Crystal, Space group, Case, Functional, Remark, Result
In6S2Se2Te5, #12, -, r2SCAN+D3(BJ), -, calculated bandgap 0.00 eV
BaLaAu2As2, #164, -, GGA-PBEsol, doubtful, ρλ along the c-axis 447.7 10⁻¹⁶ Ω m²
BaAgGa3, #107, biaxially strained by +2.4% in the (001) plane, r²SCAN, doubtful, DOS within ~0.2 eV of EF 0.424 states/eV per atom; ΔE vs. the undeformed cell 6.395 meV/atom
Ir2CoNi, #12, -0.75% uniaxial strain parallel to [100], DFT-LDA, -, DOS within ~0.2 eV of EF 1.518 states/eV per atom; average vF 3.035 10⁵ m/s; spin polarisation in the vicinity of the Fermi level -11.97 %; largest on-site spin moment 1.350 μ_B
GaAl2Sb3, Imm2, -, GGA-PBEsol, without LO-TO splitting, highest-frequency Γ mode without LO–TO splitting 313 cm-1
Sr4TiSnO8, #12, -, GGA-PBEsol, doubtful, effective mass of electrons 2.20 m0
BaSrF4, P4/nmm, 2 + 2 superlattice, PET-MAD-S 1.6 (machine-learned potential), -, G_VRH 31.17 GPa; VRH-averaged elastic modulus E 80.87 GPa; polycrystalline Poisson's ratio ν (Hill average) 0.297; longitudinal acoustic velocity (polycrystalline average) 4.825 km s⁻¹; polycrystalline transverse sound velocity 2.592 km s⁻¹; Debye temperature (elastic) 329.1 K
Te2As2S, R-3m, -, vdW-DF3-opt2, -, calculated bandgap 0.59 eV
NaPt2S3, #166, -, GGA-PBEsol, -, incompressibility 40 GPa
CdZn2WAs4, I-42m, -, GGA-PBEsol, -, lowest q = 0 optical phonon frequency ν_opt (minus sign if imaginary) 39.64 cm-1
silver copper sulfide, #194, -, vdW-DF2, without LO-TO splitting, highest-frequency Γ mode without LO–TO splitting 150 cm-1
Pb2Zn3Se3Te2, R3m, on the lattice of Cd2Zn3Se3Te2, HSE, -, calculated minimum direct energy gap 1.409 eV
strontium stannate, #63, -, MACE-MPA-0 (machine-learned potential), -, lowest q = 0 optical phonon frequency ν_opt (minus sign if imaginary) 84.53 cm-1
SrCaBr2, R-3m, -, rSCAN, doubtful: it includes the strain energy of another functional's geometry, formation energy per atom -1.66 eV/atom
Ca6SSe3Te2, #12, -, r²SCAN, -, volume 27.7 Å³ per atom
ordered Cs0.5Rb0.5Cu2VS4, #6, -, optB88-vdW, doubtful: it includes the strain energy of another functional's geometry, "E_mix (ref. RbCu2VS4 and CsCu2VS4, both Ama2) 1.464 meV/atom"